Simulation summary

Calculations on a freestanding ZrO2 membrane with (111) faces and 5 cation layers, derived from the polar oIII polymorph (Pca2_1) (polar c axis, +3% in-plane biaxial strain, unpassivated) with PBEsol on r²SCAN+rVV10 geometries (remark: not checked against measurements; includes the effect of the field from its faces' net charge) yield a slab excess energy over the equally strained bulk, divided by the combined area of both faces of 1.290 J/m² and an energy with respect to strain-free monoclinic bulk (P21/c) of 509.1 meV per cation.

Calculations on a freestanding Hf0.5Zr0.5O2 membrane with (100) faces and 3 cation layers, derived from the polar oIII polymorph (Pca2_1) (bulk P ∥ c, alternating Hf/Zr planes, unpassivated, faces labeled by P as cut) with r²SCAN+rVV10 (remark: not checked against measurements; the film left that phase as it relaxed, and what it became depends on the search) yield a surface excess energy per unit area relative to the parent crystal, averaged over both sides of 1.754 J/m², an excess energy over the monoclinic bulk crystal (space group P21/c) of 969.2 meV per cation and a vacuum level difference between the polar faces (positive minus negative) of 0.00 eV.

Calculations on a freestanding HfO2 membrane with (111) faces and 2 cation layers, derived from the polar oIII polymorph (Pca2_1) (polar c axis, 1×2 supercell, 1 O²⁻ added to the positive surface and as many removed from the negative surface per 90 Å² cell, surfaces labeled by the as-cut polarization) with r²SCAN on r²SCAN+rVV10 geometries (remark: not checked against measurements; the film left that phase as it relaxed, and what it became depends on the search) yield a surface excess energy per unit area relative to the parent crystal, averaged over both sides of 1.353 J/m², an excess energy over the monoclinic bulk crystal (space group P21/c) of 1010.1 meV per cation, a ΔE per added surface charge pair vs. the bare slab (ΔE < 0 is favorable) of -0.106 eV and a vacuum level difference between the polar faces (positive minus negative) of -0.49 eV.